Simulation summary

Crystal	Space group	Method	Elastic shear modulus [GPa]	E [GPa]	Poisson's ratio	Density [g cm⁻³]	Bulk modulus B [GPa]	Universal anisotropy index A^U
CoAs2O6	P-31m	r²SCAN+U	86.3	221	0.28	5.66	157	0.74